orthorhombic B2 Co2 Mn1 Ni1 (#42) ([001]–[100] shear strain: +0.75%) was studied in r2SCAN+rVV10, where its density of states within about 0.2 eV of the Fermi energy equals 0.297 states/eV per atom, its spin polarization P close to the Fermi level equals -27.02 %, its maximum local spin moment equals 3.156 Bohr magnetons, its ΔE vs. the undeformed cell equals 0.221 meV/atom and its tangential stress equals 1.058 GPa.
Within TPSS, ScZrInGa (P4mm) is found to have a density of states within about 0.2 eV of the Fermi energy of 0.953 states/eV per atom.
orthorhombic B3 N2 P1 (#44) (biaxially strained by +2.4% in the (100) plane) was studied in evGW0@r2SCAN, where its calculated direct gap E$_g$,dir equals 1.587 eV.
tetragonal Co2 Nb1 Ni1 (#123) was studied in PBEsol, where its polycrystalline longitudinal elastic wave velocity v$_l$ equals 6.661 km s⁻¹, its polycrystalline transverse sound velocity equals 3.710 km s⁻¹ and its elastic-constant Debye temperature T$_D$ equals 542.2 K.
trigonal In1 N3 Sc2 (#164) was studied in r2SCAN, where its lattice parameter a equals 3.240 Å, its lattice parameter c equals 7.838 Å, its mass per unit volume equals 5.752 g/cm³, its mean nearest-neighbour (NN) spacing equals 2.266 Å, its shortest center-to-vertex distance in the Sc coordination polyhedron equals 2.250 Å and its longest Sc bond length in the first coordination shell equals 2.277 Å.
monoclinic Ba2 Cu1 Ni1 O4 (#12) (biaxially strained by -2% in the (001) plane) was studied in HSE06, where its maximum local spin moment equals 0.649 Bohr magnetons, its ΔE vs. the undeformed cell equals 8.133 meV/atom and its average in-plane stress (σ$_{xx}$ + σ$_{yy}$)/2 (tensile > 0) equals -4.233 GPa.
tetragonal Cu2 I4 Zn1 (#121) (-1% uniaxial deformation along [100]) was studied in GFN1-xTB (tight binding), where its atomic volume equals 32.7 Å^3/atom.
Within HISS+SOC, tetragonal Ba1 Ca1 Mg1 (#107) (same cell size and shape as BaCaZn) is found to have a density of states within about 0.2 eV of the Fermi energy of 0.953 states/eV per atom and an average Fermi velocity of 3.212 10⁵ m/s.
Within r2SCAN, rhombohedral Br6 Cs1 Nb1 (#166) is found to have a mass per unit volume of 3.768 g/cm³, a mean nearest-neighbour (NN) spacing of 2.728 Å, a lattice parameter a of 7.344 Å, a lattice parameter c of 19.96 Å and an average first-shell bond length around the Br site of 2.529 Å.
Within HSE06+D3, trigonal Hf1 Pt1 S1 Se3 (#156) (biaxially strained by +1.5% in the (0001) plane) (remark: without LO-TO splitting) is found to have a maximum zone-center phonon frequency (no LO-TO splitting) of 303 cm-1.
Within PBEsol, orthorhombic Ga2 In3 Rh1 (#71) is found to have a bulk modulus of 72 GPa.
Within PBEsol, In2GaBSb2P2 (Pmm2) is found to have an atomic volume of 23.9 Å^3/atom.
Within PET-OMAD-S (machine-learned potential), monoclinic Al2 S1 Se2 (#8) is found to have a bulk modulus of 30 GPa.
CuGaSe2 (P-4m2) was studied in rVV10 (remark: without LO-TO splitting), where its maximum zone-center phonon frequency (no LO-TO splitting) equals 240 cm-1. When CuGaSe2 (chalcopyrite, I-42d) is measured, the highest zone-centre phonon is 273 cm⁻¹ (single crystal, E mode, Raman).
orthorhombic S1 Se2 Sn4 Te1 (#65) was studied in SevenNet-l3i5 (machine-learned potential), where its lowest zone-center optical phonon frequency (negative if imaginary) equals -49.46 cm-1.
Ba4N2HI (R-3m) was studied in vdW-DF3-opt2, where its E$_{form}$ equals -0.98 eV/atom.